{"formula": "reaction SiBr* + H* → HBr* + Si* on Si-terminated C54-TiSi2(111)", "xc": "harmonic transition-state theory on rev-vdW-DF2", "remark": "this method missed its lab check on barriers; the surface itself rearranges; only an estimate, as no saddle converged", "log10 of the backward rate constant in s⁻¹ (300 °C, per site at unit coverages)": 9.6}
{"formula": "the gas-phase dissociation MnO2F → MnOF + O", "xc": "ωB97M-V//ωB97X-D3(BJ)", "remark": "not checked against measurements; unsure, as CCSD(T) disagrees; a ground state's spin is unsure; spin-contaminated", "bond dissociation energy at 0 K [eV]": 3.19}
{"formula": "wurtzite AlN doped with 8.33% Lu on the cation sites", "case": "(0001) layer biaxially strained by 0%, one Al₄₄Lu₄N₄₈ quasirandom cell, no configurational averaging", "xc": "DFT (PBEsol)", "remark": "not checked against measurements", "longitudinal sound speed along c at open circuit [km/s]": 9.10}
{"formula": "Ga₂O₃ with an amorphous structure", "case": "Ga atom (bonded to 4 O at 1.80 to 1.88 Å), pristine structure from quench run 1", "xc": "HSE06 on r2SCAN geometries", "remark": "such values missed their lab check; a learned potential made the glass", "quadrupole coupling C_Q of ⁷¹Ga [MHz]": 16.6}
{"formula": "C at the Σ9 (114)[1-10] symmetric tilt grain boundary in bcc Mo", "case": "most stable interstitial site, one solute atom per 0.84 nm²", "xc": "DFT (r2SCAN)", "remark": "this method missed its lab check", "segregation energy from an interstitial site in bulk Mo (negative if bound) [eV]": -2.74}
{"formula": "amorphous InGaZnO₄ cooled from the melt at 270 K/ps", "case": "In atom (with a share of the trapped electrons; neighbours O at 2.20, 2.23 and 2.25 Å; nearest metal Zn at 2.69 Å; 4.03 Å from the defect) at interstitial H (charge -1; as a hydroxyl; nearest metals Zn at 2.5 Å, Ga at 2.8 Å, In at 2.9 Å, Zn at 3.0 Å and Ga at 3.1 Å)", "xc": "LAK ΔSCF on r2SCAN geometries", "remark": "not checked against measurements; a learned potential made the glass; metals trap two of the electrons, and in HSE06 such forms are almost never as stable as charge +1; includes a lasting rearrangement of the glass; without the cell's charged background, about 0.2 eV higher per unit of positive charge", "core-level In 3d binding-energy shift (relative to its element's mean in the defect-free film) [eV]": -0.25}
{"formula": "nitrogen vacancy in an O-rich TiN(001)/a-Ta₂O₅/TiN(001) stack (5.2 additional O per nm²)", "case": "4.3 Å deep in the electrode from interface 1, site with 6 Ti nearest neighbours, areal density 8.6×10¹³ cm⁻²", "xc": "DFT (r2SCAN)", "remark": "one site in one model", "shortest distance across the vacancy, Ti-Ti [Å]": 3.02}
{"formula": "amorphous SiO₂ with 4.1 OH per 100 Å² of surface", "case": "tetrakis(dimethylamido)hafnium adsorbed on a full inhibitor layer of butyl(dimethylamino)dimethylsilane (bound by SiMe2(nBu)(NMe2) + H* → SiC6H15* + C2H7N; 2.1 per nm²), less one molecule per cell,, surface cell area 1.45 nm²", "xc": "HSE06-D3(BJ)//r2SCAN+rVV10", "remark": "not checked against measurements; one patch of a glass that a learned potential made; the slab has a lower form", "molecular adsorption energy (negative if bound) [eV]": -1.20}
{"formula": "Si(111) with one H bonded to every outermost Si atom", "case": "etch step (*Si)GeI3 + HCl(g) → *SiH + GeI3Cl(g) (HCl breaking the last Ge-Si back bond), 1.15 nm² supercell", "xc": "r2SCAN+rVV10", "zero-point correction to the activation barrier (from the adsorbed state) [eV]": -0.10, "zero-point correction to the transition-state energy (relative to the separated reactants) [eV]": -0.07, "zero-point correction to the adsorption energy before reaction [eV]": 0.03, "zero-point correction to the reaction energy (from the separated reactants to the separated products) [eV]": 0.05}
{"formula": "As₂Se₃", "sg": "C2/m, monoclinic", "case": "N at an interstitial site", "xc": "r2SCAN+rVV10", "remark": "this charge state isn't settled", "distance from the N atom to its nearest neighbour, As (charge +3) [Å]": 1.84, "distance from the N atom to its nearest neighbour, Se (charge 0) [Å]": 1.79, "distance from the N atom to its nearest neighbour, Se (charge -1) [Å]": 1.81}
{"formula": "baddeleyite-type HfO₂", "case": "As-for-O substitution, on O bonded to 3 Hf at 2.08 Å on average, magnetization 0 μB per cell at charge +5 and 1 μB per cell at charge +4, not the lowest-energy form at charge +4", "xc": "DD-r2SCAN", "remark": "it has rearranged away from the named sites; one charge is never the lowest (negative U)", "mass-weighted displacement ΔQ between the charge states (+5/+4) [amu^½ Å]": 6.49, "largest displacement of an atom between the charge states (+5/+4) [Å]": 0.50}
{"formula": "N2 adsorbed on Ni/Si-terminated NiSi(010) (axes b < a < c)", "xc": "rev-vdW-DF2", "shortest bond from adsorbate N to surface Ni [Å]": 1.88, "N-N bond length within the adsorbate [Å]": 1.11}
{"formula": "β-Si₃N₄", "sg": "P6₃/m, hexagonal", "case": "Zn-for-Si substitution, charge -1, spin 1/2, about Cs symmetry, nucleus: Si with 4 N at 1.65 to 1.77 Å, 3.5 Å from the atom with the most spin, mean of 2 alike", "xc": "DD-PBE0 on HSE06 geometries", "remark": "the isotropic part lacks core polarization", "isotropic ²⁹Si hyperfine coupling a [MHz]": 3.71, "axial ²⁹Si hyperfine coupling b (A∥ = a + 2b) [MHz]": -0.40}
{"formula": "gaseous Mo(OH)2Cl2", "xc": "r2SCAN-D4//ωB97X-D3(BJ)", "remark": "the singlet is spin-contaminated, so the true gap may be twice this", "energy of the singlet relative to the triplet [kJ/mol]": 42.4}
{"formula": "gaseous MoCpMe(CO)⁻", "case": "doublet, anion of: carbonyl(cyclopentadienyl)(methyl)molybdenum", "xc": "ωB97X-D3(BJ)", "Hirshfeld spin population on the methyl ligand": 0.02, "Hirshfeld spin population on the carbonyl ligand": -0.01}
{"formula": "gaseous MeOH", "case": "name: methanol", "xc": "PBE0-D3(BJ)//ωB97X-D3(BJ)", "vertical ionization energy [eV]": 10.82, "adiabatic ionization energy [eV]": 10.48}
{"formula": "gas-phase ion-pair formation e⁻ + Ti(NEtMe)2 → Ti(NEtMe)⁻ + NEtMe⁺ (rearranged) + e⁻", "xc": "r2SCAN-D4//ωB97X-D3(BJ)", "remark": "not checked against measurements", "thermochemical threshold energy at 0 K [eV]": 8.40}
{"formula": "Ru(0001), with a quarter layer of O in hcp hollows (2×2)", "case": "surface Ru atom (bonded to 9 Ru, and to Cl of the adsorbate; 1.2 Å below the adsorbate-free surface's top heavy atom; one of 2 alike) beside the adsorbed product of the step MoO2Cl2 → MoO2Cl* + Cl*, coverage 0.99 per nm²", "xc": "r2SCAN ΔSCF on r2SCAN+rVV10 geometries", "remark": "its lab check passed, but had no case like this; the product may have lower forms", "core-level Ru 3d5/2 binding energy (from the Fermi level, calibrated to one measured line) [eV]": 279.55, "core-level Ru 3d5/2 binding-energy shift (relative to the substrate's own line) [eV]": -0.44, "initial-state part of the Ru 3d5/2 shift (relative to the substrate's own line) [eV]": -0.37, "final-state (screening) part of the Ru 3d5/2 shift (relative to the substrate's own line) [eV]": -0.07}
{"formula": "isolated neutral Ag–I diatomic system", "case": "ΔE = E_pair − ΣE_atom, lowest electronic state identified", "xc": "scalar-relativistic LDA", "remark": "not checked against measurements", "interaction energy (1.4 Å apart) [eV]": 43.75, "interaction energy (1.5 Å apart) [eV]": 27.19, "interaction energy (1.6 Å apart) [eV]": 16.39, "interaction energy (1.8 Å apart) [eV]": 4.582, "interaction energy (2 Å apart) [eV]": -0.513, "interaction energy (2.2 Å apart) [eV]": -2.557}
{"formula": "4H-SiC (P63mc) with In on 2.78% of the C sites (1.3×10²¹ cm⁻³)", "case": "periodic array of neutral dopants, site beside 4 Si (hexagonal), at the undoped r2SCAN lattice, site symmetry 3m, no spin-orbit coupling", "xc": "DFT (r2SCAN)", "remark": "not checked against measurements; another form is close in energy, and other methods may prefer it", "calculated change in the band gap on doping (between the host-like band edges) [eV]": 0.187}
{"formula": "H_O in a-GaZnO (Ga:Zn = 5:1)", "case": "site mean", "xc": "HSE06 (relaxed in HSE06)", "remark": "a learned potential made the glass; not checked against measurements; leaves out levels buried in the valence band, so may be too shallow", "filled Kohn-Sham defect level relative to the conduction band minimum (charge -1) [eV]": -1.93}
{"formula": "elementary step *Zn(C₂H₅) + *H → *Zn + *C₂H₆ over Ir(111)", "xc": "optB88-vdW//rev-vdW-DF2", "remark": "the same calculation in rev-vdW-DF2 missed its lab check", "activation barrier from the separately adsorbed reactants [eV]": 1.08}
{"formula": "amorphous In-Ga-Zn-O (In:Ga:Zn = 2:1:1)", "case": "O atom (bonded to 2 In and 1 Zn; 3.16 Å from the defect) at interstitial H (charge -1; as a hydroxyl; nearest metals In at 2.5 Å, Zn at 2.5 Å, In at 2.6 Å, In at 2.6 Å and Zn at 2.7 Å)", "xc": "DFT (r2SCAN)", "remark": "not checked against measurements; a learned potential made the glass; metals trap two of the electrons, and in HSE06 such forms are almost never as stable as charge +1; without the cell's charged background, about 0.2 eV higher per unit of positive charge; with the core hole its sign may differ", "initial-state O 1s binding-energy shift (relative to its element's mean in the defect-free film) [eV]": -0.34, "initial-state O 1s binding-energy shift (relative to the same atom without the defect) [eV]": -0.22}
{"formula": "gas-phase reaction SbCl2(NHtBu) → SbCl2 + NHtBu", "xc": "ωB97M-V//PBE0-D3(BJ)", "remark": "not checked against measurements", "bond dissociation enthalpy at 298 K [kJ/mol]": 262.5, "Gibbs energy of reaction at 298 K and 1 bar [kJ/mol]": 206, "Gibbs energy of reaction at 500 K and 1 bar [kJ/mol]": 166, "Gibbs energy of reaction at 700 K and 1 bar [kJ/mol]": 126}